DFT results

Calculations on K2TiF6 (dipotassium hexafluorotitanate) (P-3m1) with DD-r2SCANH yield an excess of the smallest direct bandgap over the fundamental bandgap at the DD-r2SCANH level of 0.00 eV.

With DD-r2SCANH with spin-orbit coupling, we obtain for Ca2SbI (R-3m) an excess of the smallest direct bandgap over the fundamental bandgap at the DD-r2SCANH level of 0.56 eV.

Calculations on CsH2PO4 (P21) with DD-r2SCANH with spin-orbit coupling yield an excess of the smallest direct bandgap over the fundamental bandgap at the DD-r2SCANH level of 0.09 eV.

Calculations on Sr3Sc2O5I2 (Cmcm) with DD-r2SCANH with spin-orbit coupling yield an excess of the smallest direct bandgap over the fundamental bandgap at the DD-r2SCANH level of 0.00 eV.

Calculations on Ni2P3S (P-1) with DD-r2SCANH yield an excess of the smallest direct bandgap over the fundamental bandgap at the DD-r2SCANH level of 0.15 eV.

With DD-r2SCANH with spin-orbit coupling, we obtain for RbCuSe (P4/nmm) an excess of the smallest direct bandgap over the fundamental bandgap at the DD-r2SCANH level of 0.04 eV.

With DD-r2SCANH with spin-orbit coupling, we obtain for Pb2SiO4 (dilead silicate) (C2) an excess of the smallest direct bandgap over the fundamental bandgap at the DD-r2SCANH level of 0.19 eV.

With DD-r2SCANH with spin-orbit coupling, we obtain for TlLaCd3Se5 (P3m1) an excess of the smallest direct bandgap over the fundamental bandgap at the DD-r2SCANH level of 0.10 eV.

Calculations on RhBr3 (rhodium bromide) (C2/m) with DD-r2SCANH with spin-orbit coupling yield an excess of the smallest direct bandgap over the fundamental bandgap at the DD-r2SCANH level of 0.11 eV.

With DD-r2SCANH with spin-orbit coupling, we obtain for TlTcO4 (I41/a) an excess of the smallest direct bandgap over the fundamental bandgap at the DD-r2SCANH level of 0.09 eV.

Calculations on La3AgSiS7 (P63) with DD-r2SCANH with spin-orbit coupling yield an excess of the smallest direct bandgap over the fundamental bandgap at the DD-r2SCANH level of 0.15 eV.

With DD-r2SCANH with spin-orbit coupling, we obtain for AuNa2As (Cmcm) an excess of the smallest direct bandgap over the fundamental bandgap at the DD-r2SCANH level of 0.16 eV.

Calculations on KBiSe2 (R-3m) with DD-r2SCANH with spin-orbit coupling yield an excess of the smallest direct bandgap over the fundamental bandgap at the DD-r2SCANH level of 0.28 eV.

Calculations on O3-RhNaO2 (R-3m) with DD-r2SCANH with spin-orbit coupling yield an excess of the smallest direct bandgap over the fundamental bandgap at the DD-r2SCANH level of 0.13 eV.

Calculations on NbSeBr (R3m) with DD-r2SCANH with spin-orbit coupling yield an excess of the smallest direct bandgap over the fundamental bandgap at the DD-r2SCANH level of 0.47 eV.

With DD-r2SCANH with spin-orbit coupling, we obtain for Zn2PN3 (Cmc21) an excess of the smallest direct bandgap over the fundamental bandgap at the DD-r2SCANH level of 0.80 eV.